First-principles data

r²SCAN run on MnCu4ZnGa2 (space group P4/mmm) finished: magnetic moment = 0.5 μB per atom
v2-sregTM run on LaScW2Fe2 (space group #53), 2 + 2 superlattice finished: magnetic moment = 0.2 μB per atom
LDA run on CrFeIr2 (space group P2/m), 2 + 2 superlattice finished: magnetic moment = 0.1 μB per atom
mBEEF run on MoFePt2 (space group P4/mmm) finished: magnetic moment = 0.9 μB per atom
HSE06 run on CsGdSe2 (space group #166) finished: magnetic moment = 1.8 μB per atom
PBEsol run on CsCl-type CoFe finished: magnetic moment = 2.2 μB per atom; vs observed: saturation moment per atom 2.4 μB (nearly complete atomic order)
LDA run on ordered Fe3Si0.5Ge0.5 (space group #115), 2 + 2 superlattice finished: magnetic moment = 1.4 μB per atom
BEEF-vdW run on Hf4Fe3Ir (space group P4/mmm) finished: magnetic moment = 0.1 μB per atom